According to r2SCAN meta-GGA, AgHgVO4 [C2/c, no. 15] has a formation energy of -1.45 eV per atom.

According to r²SCAN+rVV10, Bi7Ir(PO4)8 [P1, no. 1] has a formation energy of -2.05 eV per atom.